Ga1 N1 Sc2 in R-3m by r2SCAN => states at the Fermi level per eV per atom of its element (Sc 3d) 0.69, states at the Fermi level per eV per atom of its element (Ga 4s) 0.028, states at the Fermi level per eV per atom of its element (Ga 4p) 0.34, states at the Fermi level per eV per atom of its element (N 2p) 0.036
Co2PaO6 in P-31m by r²SCAN+U => electrons per atom (filled shells, Co 3d) 7.0, band centre from the valence band top (filled shells, Co 3d) -2.71 eV, electrons per atom (filled shells, Pa 6d) 1.5, band centre from the valence band top (filled shells, Pa 6d) -4.00 eV, electrons per atom (filled shells, Pa 5f) 1.5, band centre from the valence band top (filled shells, Pa 5f) -2.40 eV
Sc6GaS5 in C2/m by r2SCAN => bulk modulus 96 GPa
C8H11Cl2CuN2 in P-1 by r²SCAN+rVV10 => energy above hull 203 meV/atom, cohesive energy 4.51 eV/atom, density 1.88 g/cm³
Ga2 Ni1 Zr1 in Cmcm by r2SCAN => absorption of a small sphere in water (400 to 700 nm) 12 μm²/μm³, absorption of a small sphere in water (700 to 1350 nm) 4.1 μm²/μm³
AgAu2Zn2 in C2/m by r2SCAN => elastic constant (C46) -7.1 GPa
Cd1 O8 Pb1 Tl4 in R3m by r2SCAN => mean Bader charge (Tl) 1.40 e, mean Bader charge (Pb) 1.97 e, mean Bader charge (Cd) 1.26 e, mean Bader charge (O) -1.11 e
Cl12 Cs4 Mn1 Sb1 in P4/mmm by r²SCAN+U+rVV10 shifted to the HSE06 gap => refractive index at long wavelengths 1.91, electronic permittivity 3.65, refractive index at 589 nm 1.96, birefringence at long wavelengths 0.095, birefringence at 589 nm 0.126, onset of direct absorption at 1 per μm 1.03 eV
Co16 La2 Ti1 in R3m by r2SCAN => plasma frequency 2.20 eV, rms Fermi velocity 1.71 ×10⁵ m/s, resistivity times mean free path 25.8 ×10⁻¹⁶ Ω m², lowest plasma frequency 2.10 eV, highest plasma frequency 2.25 eV, resistivity times mean free path along best axis 24.6 ×10⁻¹⁶ Ω m²
Cl8 Hg3 Rb2 in C2/m by r²SCAN+rVV10 => hole mass (along b) 1.7 m_e, hole mass (along c) 4.3 m_e, hole mass (normal to the bc plane) 47 m_e
HoY2Ag3S6 in C2/m by r²SCAN+rVV10 shifted to the HSE06 gap => refractive index at 589 nm (at 37° from c) 2.62, refractive index at 589 nm (along b) 2.76, refractive index at 589 nm (at 47° from a) 2.76
Ga1 Mg1 Pd6 in Cmmm by r2SCAN => unscreened plasma energy of free electrons 4.55 eV, least unscreened plasma energy over polarisations 3.82 eV, plasmonic quality −ε1/ε2 at 633 nm 0.36, sunlight absorbed by an opaque piece 35 %, daylight through a 10 nm film 24 %, width of hyperbolic range 0.00 eV